rev-vdW-DF2 gives SiHCl* → SiCl* + H* on the Si-terminated tetragonal MoSi<sub>2</sub>(112) surface (remark: the barrier may be too low, as DFT didn't follow the whole path) a length of the breaking Si-H bond in the transition state of 1.98 Å, a rigid-slab imaginary frequency at the first-order saddle point, given as a positive number of 425 cm-1, a net adsorbate charge at the transition state from Bader analysis of -0.33 e and a zero-point vibrational energy correction to the forward reaction barrier of -0.06 eV.

rev-vdW-DF2 predicts that SiH<sub>2</sub>N(C(CH<sub>3</sub>)(NCH<sub>3</sub>))(CH<sub>3</sub>)* → SiHN(C(CH<sub>3</sub>)(NCH<sub>3</sub>))(CH<sub>3</sub>)* + H* on the Ni-terminated δ-Ni<sub>2</sub>Si(100) surface (b < a < c) has a length of the breaking Si-H bond in the transition state of 2.33 Å, a rigid-slab imaginary frequency at the first-order saddle point, given as a positive number of 463 cm-1, a net adsorbate charge at the transition state from Bader analysis of -0.12 e and a zero-point vibrational energy correction to the forward reaction barrier of -0.08 eV.

rev-vdW-DF2 gives the dissociation of adsorbed SiH<sub>2</sub>I into adsorbed SiHI and H on the Ni/Si-terminated NiSi(111) surface a length of the breaking Si-H bond in the transition state of 2.11 Å, a rigid-slab imaginary frequency at the first-order saddle point, given as a positive number of 620 cm-1, a net adsorbate charge at the transition state from Bader analysis of -0.14 e and a zero-point vibrational energy correction to the forward reaction barrier of -0.08 eV.

rev-vdW-DF2 gives SiH<sub>2</sub>CH<sub>3</sub>* decomposition to SiHCH<sub>3</sub>* + H* on the Si termination of C49-TiSi<sub>2</sub>(021) in the a < c < b cell setting a length of the breaking Si-H bond in the transition state of 1.83 Å, a rigid-slab imaginary frequency at the first-order saddle point, given as a positive number of 286 cm-1, a net adsorbate charge at the transition state from Bader analysis of -0.44 e and a zero-point vibrational energy correction to the forward reaction barrier of -0.09 eV.

rev-vdW-DF2 gives SiH<sub>2</sub>OC(CH<sub>3</sub>)(CHC(CH<sub>3</sub>)(O))* → SiHOC(CH<sub>3</sub>)(CHC(CH<sub>3</sub>)(O))* + H* on Si-terminated NiSi<sub>2</sub>(111) a length of the breaking Si-H bond in the transition state of 1.58 Å, a rigid-slab imaginary frequency at the first-order saddle point, given as a positive number of 204 cm-1, a net adsorbate charge at the transition state from Bader analysis of -1.20 e and a zero-point vibrational energy correction to the forward reaction barrier of -0.06 eV.

rev-vdW-DF2 predicts that the surface reaction Si<sub>2</sub>H<sub>6</sub>_ads → SiH<sub>3</sub>SiH<sub>2</sub>_ads + H_ads on Mo(110) with 10.7 × 10¹⁴ cm⁻² of preadsorbed F (surface cell area 1.12 nm²) (remark: the layer has a lower arrangement that the search missed) has a length of the breaking Si-H bond in the transition state of 1.71 Å, a rigid-slab imaginary frequency at the first-order saddle point, given as a positive number of 66 cm-1, a net adsorbate charge at the transition state from Bader analysis of -0.02 e and a zero-point vibrational energy correction to the forward reaction barrier of -0.01 eV.

rev-vdW-DF2 predicts that the surface reaction SiH<sub>2</sub>CH<sub>3</sub>* → SiHCH<sub>3</sub>* + H* on the Si-terminated PtSi(011) surface (axes b < a < c) has a length of the breaking Si-H bond in the transition state of 2.32 Å, a rigid-slab imaginary frequency at the first-order saddle point, given as a positive number of 158 cm-1, a net adsorbate charge at the transition state from Bader analysis of 0.00 e and a zero-point vibrational energy correction to the forward reaction barrier of -0.05 eV.

rev-vdW-DF2 predicts that the dissociation of SiH<sub>2</sub>OCH(CH<sub>2</sub>N(CH<sub>3</sub>)<sub>2</sub>)(CH<sub>3</sub>)* into SiHOCH(CH<sub>2</sub>N(CH<sub>3</sub>)<sub>2</sub>)(CH<sub>3</sub>)* and H* on Cu(111) has a length of the breaking Si-H bond in the transition state of 2.20 Å, a rigid-slab imaginary frequency at the first-order saddle point, given as a positive number of 314 cm-1, a net adsorbate charge at the transition state from Bader analysis of 0.01 e and a zero-point vibrational energy correction to the forward reaction barrier of -0.07 eV.

rev-vdW-DF2 predicts that the reaction SiH3N(C(CH3)(NCH3))(CH3)* → SiH2N(C(CH3)(NCH3))(CH3)* + H* on Co/Si-terminated CoSi(100) (remark: it probably has a faster way to split) has a length of the breaking Si-H bond in the transition state of 2.20 Å, a rigid-slab imaginary frequency at the first-order saddle point, given as a positive number of 406 cm-1, a net adsorbate charge at the transition state from Bader analysis of -0.25 e and a zero-point vibrational energy correction to the forward reaction barrier of -0.06 eV.

rev-vdW-DF2 predicts that the dissociation of adsorbed SiHCH₃ into adsorbed SiCH₃ and H on Ru(0001) has a length of the breaking Si-H bond in the transition state of 2.34 Å, a rigid-slab imaginary frequency at the first-order saddle point, given as a positive number of 323 cm-1, a net adsorbate charge at the transition state from Bader analysis of 0.42 e and a zero-point vibrational energy correction to the forward reaction barrier of -0.04 eV.

rev-vdW-DF2 gives cleavage of hydrogen from surface-bound SiH<sub>2</sub>Cl, with SiHCl and H both staying adsorbed, on Mo<sub>3</sub>Si(110) terminated by silicon a length of the breaking Si-H bond in the transition state of 2.25 Å, a rigid-slab imaginary frequency at the first-order saddle point, given as a positive number of 460 cm-1, a net adsorbate charge at the transition state from Bader analysis of -0.43 e and a zero-point vibrational energy correction to the forward reaction barrier of -0.07 eV.

rev-vdW-DF2 predicts that Ir(211): SiH<sub>3</sub>OC(CF<sub>3</sub>)(CHC(CF<sub>3</sub>)(O))* -> SiH<sub>2</sub>OC(CF<sub>3</sub>)(CHC(CF<sub>3</sub>)(O))* + H* (remark: it probably has a faster way to split; the saddle is mainly another motion than the bond's breaking) has a length of the breaking Si-H bond in the transition state of 1.50 Å, a rigid-slab imaginary frequency at the first-order saddle point, given as a positive number of 47 cm-1, a net adsorbate charge at the transition state from Bader analysis of -0.59 e and a zero-point vibrational energy correction to the forward reaction barrier of -0.01 eV.